* TlCuMnSe$_{2}$ [I-4m2], neutral Cu vacancy, supercell size: 25 atoms: optB88-vdW (remark: not the ground state) net spin magnetisation per cell 24 Bohr magnetons, largest local spin magnetic moment μ$_{spin}$ 4.228 Bohr magnetons
* Mn$_{3}$Cu$_{4}$Ge$_{2}$ [P-62m], As on the Ge site, sublattice concentration 1/6: HISS (remark: doubtful) net spin magnetisation per cell 34.5 Bohr magnetons
* NiWO4 [C2/m], Ga substituting for Ni (site 2 of 2), 1 in 4: r²SCAN net spin magnetisation per cell 5 Bohr magnetons, largest local spin magnetic moment μ$_{spin}$ 1.601 Bohr magnetons
* Cs$_{3}$AuO [P6$_{3}$/mmc], neutral Cs vacancy, supercell size: 30 atoms: Hartree-Fock net spin magnetisation per cell 1 Bohr magnetons, largest local spin magnetic moment μ$_{spin}$ 0.399 Bohr magnetons